Computed values

We ran RPBE-D3//r2SCAN+rVV10 on octafluorocyclobutane adsorbed on Si(111), with one Cl on each top Si atom (associative (non-dissociative) adsorption at 0.87 nm⁻²) (remark: not checked against measurements) and found that its electronic adsorption energy ΔE_ads, exothermic negative is -0.16 eV.

We ran RPBE//rev-vdW-DF2 on the reaction Ir(C2H4)2(Cp)* → Ir(C2H4)2* + (Cp)* on Ir(211) precovered with 1.6 (Cp) per nm² (1.82 nm² cell) (remark: the barrier may be too high, as the path starts above the reactants' lowest state; the saddle has no imaginary mode on a rigid slab) and found that its transition-state energy relative to the gas-phase reactant is 0.71 eV and its change in apparent activation energy relative to the clean surface, both measured from the gas phase is 3.04 eV.

We ran r²SCAN on an O atom (bonded to 2 In, 1 Ga and 1 Zn; 3.23 Å from the defect) at an O vacancy (charge 0; the missing O was bonded to 3 In and 1 Zn; nearest metals Zn at 1.9 Å, In at 1.9 Å, In at 2.1 Å, In at 2.3 Å and Ga at 3.3 Å) in amorphous mixed oxide of indium, gallium and zinc in the atomic proportions 2:1:3 (remark: such values missed their lab check; a learned potential made the glass) and found that its ¹⁷O quadrupolar coupling constant C_Q is -2.36 MHz and its electric-field-gradient (EFG) asymmetry η is 0.57.

When substitutional La on the Al site paired with substitutional Ge on the Al site in α-Al2O3 (charge +1, atom: O with 3 Al at 1.88 to 2.00 Å and 1 Ge at 1.89 Å, 1.9 Å from the defect) is calculated with PBEsol ΔSCF on r2SCAN geometries (remark: such values missed their lab check), the O 1s binding energy shift with respect to the pristine bulk is 0.58 eV.

We ran G0W0@ωB97X-D3(BJ)//ωB97X-D3(BJ) on gaseous Mg(NH2)(OiPr) (name: amido(isopropoxo)magnesium) (remark: not checked against measurements) and found that its binding energy of the occupied level numbered 14 from the HOMO, degenerate sets counted once is 25.1 eV and its binding energy of the occupied level numbered 15 from the HOMO, degenerate sets counted once is 29.4 eV.

When a bilayer of GaSe-type In2SSe (S-In-In-Se from the bottom) sliding from AbbA BccB to AbbA CaaC stacking (sites labeled bottom to top, uppercase for anions and lowercase for cations) is calculated with LDA (remark: not checked against measurements), the peak interlayer shear stress (out of AbbA BccB stacking) is 382 MPa.

When Si on Ru's site in amorphous Ru50Zr50 (mean over sites) is calculated with PBEsol on r2SCAN geometries (remark: not checked against measurements; a learned potential made the glass; sites were chosen for an easy hop of the host's atom), the binding energy to a neighboring Ru vacancy (positive = attractive) is -0.04 eV and the migration energy for exchange with a neighbouring Ru vacancy is 1.42 eV.

We ran PBEsol on rescaled r2SCAN geometries on the Si-F pair (Si on Mo's site and F off-centre on a vacant Mo site) in Mo (space group Im-3m) (108-site supercell, 3.34 Å apart, on lattice sites 2.73 Å apart, sharing 1 host neighbour, F beside 5 Mo) (remark: the same calculation in r2SCAN missed its lab check on indium's pairs in Cu and Ag; may include binding to the vacancy beside F) and found that its binding energy E_b (positive values indicate an attractive interaction) is 0.120 eV.

We ran r2SCAN on HSE06 geometries on substitutional Sn on the Si site paired with substitutional Hf on the Si site in quartz (SiO2) (space group P3_221) (charge -1, spin 1/2, about C1 symmetry, nucleus: O with 1 Si at 1.59 Å and 1 Sn at 1.99 Å, 1.99 Å from the atom with the most spin) (remark: a lower, rearranged state exists) and found that its ¹⁷O nuclear quadrupole coupling e²Qq/h is -3.95 MHz and its site spin magnetisation (Voronoi-cell integration) is 0.060 electrons.

We ran r2SCAN with semicore states on an O atom (bonded to 1 In and 3 Zn at 1.92 to 2.13 Å) in amorphous In-Zn-O with In:Zn = 1:3 (undefected host, quenched structure no. 7) (remark: such values missed their lab check; a learned potential made the glass) and found that its ¹⁷O quadrupolar coupling constant C_Q is -1.95 MHz.

We ran ωB97M(2) with measured sublimation enthalpies on the reaction Ni(dmap)2(g) + 2 BH3(g) → Ni(s) + 2 BH2OCH(CH2N(CH3)2)(CH3)(g) + H2(g) (dmap: 1-dimethylamino-2-propoxide) (remark: the same calculation in ωB97M-V missed its lab check) and found that its reaction enthalpy at 298 K is -3.68 eV.

When interstitial Mo in wurtzite GaN (space group P63mc) (charge +4) is calculated with r²SCAN (remark: such values missed their lab check), the initial-state ΔBE(N 1s) vs. defect-free crystal (single atom at r = 1.8 Å from defect center) is 3.14 eV, the initial-state contribution to the N 1s XPS binding-energy shift from the pristine crystal, averaged over 2 atoms 2.2 Å from the defect centre is 2.43 eV, the initial-state contribution to the N 1s XPS binding-energy shift from the pristine crystal, averaged over 2 atoms 2.3 Å from the defect centre is 2.30 eV, the initial-state ΔBE(N 1s) vs. defect-free crystal (single atom at r = 2.9 Å from defect center) is 1.79 eV and the initial-state ΔBE(N 1s) vs. defect-free crystal (single atom at r = 3.6 Å from defect center) is 1.45 eV.